BaLaNiPaO6 (Pc), neutral O vacancy
functional: r²SCAN+U
change of the net moment by a vacancy: 0.00 μB

Ag2CdGeSe4 (P-42m), neutral Vac(Ge) defect
functional: r²SCAN+rVV10
change of the net moment by a vacancy: 0.00 μB

Mn8Sb15AsO33 (Pm), neutral O vacancy
functional: r²SCAN+U
change of the net moment by a vacancy: 0.00 μB

HoIrSn (P-62m), neutral Vac(Ho) defect
functional: r2SCAN
remark: 4f moments left out
change of the net moment by a vacancy: 0.00 μB

Hf2Nb5C5 (P-1), neutral C vacancy
functional: r2SCAN
change of the net moment by a vacancy: 0.00 μB

Mn8AlSi7N16 (P-4), neutral Vac(N) defect
functional: r2SCAN
change of the net moment by a vacancy: 0.14 μB

V3N2 (R-3c), neutral Va(N) defect
functional: r2SCAN
change of the net moment by a vacancy: 0.00 μB

ThW6S8 (R-3), neutral Vac(S) defect
functional: r2SCAN
change of the net moment by a vacancy: 0.00 μB

RbBiS2 (R-3m), neutral Vac(S) defect
functional: r²SCAN+rVV10
change of the net moment by a vacancy: 0.00 μB

Ba5In3HfTa3O18 (P1), neutral Vac(In) defect
functional: r2SCAN
change of the net moment by a vacancy: 1 μB

Mg22Ti6O27 (Cmmm), neutral Vac(Ti) defect
functional: r2SCAN
change of the net moment by a vacancy: 2.03 μB

SrIr2 (Fd-3m), neutral Vac(Ir) defect
functional: r2SCAN
change of the net moment by a vacancy: -2.75 μB

KYNb6Cl18 (R3), neutral Nb vacancy
functional: r²SCAN+rVV10
change of the net moment by a vacancy: 1 μB

Y6WO12 (R-3), neutral Vac(O) defect
functional: r2SCAN
change of the net moment by a vacancy: 0.00 μB

MgSc4Al6O16 (C2), neutral Vac(O) defect
functional: r2SCAN
change of the net moment by a vacancy: 0.00 μB

AcInO3 (Pnma), neutral Vac(O) defect
functional: HSE06
change of the net moment by a vacancy: 0.00 μB

fergusonite GdTaO4 (C2/c), neutral Vac(O) defect
functional: r2SCAN
change of the net moment by a vacancy: 0.00 μB

LiCrSiO4 (Cmcm), neutral Vac(O) defect
functional: r²SCAN+U
change of the net moment by a vacancy: 0.00 μB

K6Ir2O9 (Pmmn), neutral Vac(O) defect
functional: r2SCAN
change of the net moment by a vacancy: 0.00 μB

TlScW2O8 (P2/c), neutral Vac(Tl) defect
functional: r2SCAN
change of the net moment by a vacancy: 0.00 μB

Y2ScO4 (Cmc21), neutral Vac(O) defect
functional: r2SCAN
change of the net moment by a vacancy: 0.00 μB

LiMoO2 (Fd-3m), neutral Mo vacancy
functional: r²SCAN+U
change of the net moment by a vacancy: 0.00 μB

Ba6V3SbO16 (R3m), neutral O vacancy
functional: r2SCAN
change of the net moment by a vacancy: 0.00 μB

AlSi2S (P-3m1), neutral Vac(S) defect
functional: HSE06
change of the net moment by a vacancy: 0.00 μB

Hf8C3N4 (C2/m), neutral Vac(N) defect
functional: r2SCAN
change of the net moment by a vacancy: 0.00 μB

K2Mo3O10 (Pnma), neutral O vacancy
functional: r2SCAN
change of the net moment by a vacancy: 2 μB

Ti2InN (P63/mmc), neutral Vac(N) defect
functional: r2SCAN
change of the net moment by a vacancy: 0.00 μB

YNi3 (P3m1), neutral Ni vacancy
functional: r2SCAN
change of the net moment by a vacancy: -1.11 μB

MgZn7O8 (P3m1), neutral O vacancy
functional: HSE06
change of the net moment by a vacancy: 0.00 μB

BaPdPt2 (Cm), neutral Vac(Pd) defect
functional: r2SCAN
change of the net moment by a vacancy: 0.00 μB

Hf3GeO2(AsO4)4 (Cm), neutral Vac(O) defect
functional: r2SCAN
change of the net moment by a vacancy: 0.00 μB

BaAg (Pnma), neutral Ba vacancy
functional: r2SCAN
change of the net moment by a vacancy: 0.00 μB